- MgCdHgS3, (010) thin film, ~8 Å slab cut parallel to {100} of the tetragonal parent structure, with Te occupying the outermost S sites: r2SCAN meta-GGA electron affinity χ 3.92 eV
- Sc3AuO6 (space group P-1), (100) surface, 9.6 Å film: DFT (PBEsol) electron affinity χ 3.65 eV
- Sr5Sn2 (space group C2/c, #15), (001) surface, d_slab = 4.2 Å: DFT (PBEsol) electron affinity χ 2.20 eV
- gallium monotelluride (space group R-3m, #166), 2D sheet, 1-layer-thick film: r2SCAN meta-GGA electron affinity χ 3.71 eV
- AgZnGaTe3 (space group Cm), (010) surface, 6.5 Å film: DFT (PBEsol) electron affinity χ 4.19 eV
- EuFCl (space group P4/nmm, #129), (100) surface, d_slab = 10.1 Å: DFT (PBEsol) electron affinity χ 1.65 eV
- Bi2S3 (space group R-3c), (0001) surface, 12.4 Å film: DFT-LDA electron affinity χ 3.93 eV
- Cu2SnBr6 (space group R-3), sheet, 1 layer: r2SCAN+D3(BJ) electron affinity χ 5.34 eV
- Ag3PTe4 (space group Pmn2_1, #31), (100) surface, d_slab = 4.3 Å: r2SCAN meta-GGA electron affinity χ 4.16 eV
- SnSi8C (space group Cm), (010) surface, 3.7 Å film: r2SCAN meta-GGA electron affinity χ 4.41 eV
- ScIn3GaN5 (space group R3m, #160), (11-20) surface, d_slab = 6.9 Å: HSE06 hybrid DFT electron affinity χ 3.64 eV
- Rb2SnZn2Te4 (space group C2/m, #12), (010) surface, d_slab = 6.7 Å: DFT (PBEsol) electron affinity χ 2.11 eV
- C3N2H4I (space group C2/m, #12), 2D sheet, 2L: HSE06+D3 electron affinity χ 2.48 eV
- GaAlBi2 (space group R3m, #160), (11-20) surface, d_slab = 4.5 Å: DFT-LDA electron affinity χ 3.72 eV
- InCdTiCl6 (space group P312), (11-20) surface, 9.9 Å film: HSE06 hybrid DFT electron affinity χ 3.87 eV
- HfAuN (space group R-3m, #166), (10-11) surface, d_slab = 12.1 Å: vdW-DF-C09 (remark: doubtful: the cells may differ in a second way, such as a distortion that only some of them made, so their differences needn't come from the stated change) electron affinity χ 4.36 eV